Simulation summary

cubic ordered InAs$_{0.25}$P$_{0.75}$ (P-43m), oxygen at the phosphorus position (O$_\text{P}$), ordered phase of the alloy | DD-RSH-CAM (remark: a charge may not be stable; this method missed its lab check) | lowest charge state that is stable -1 e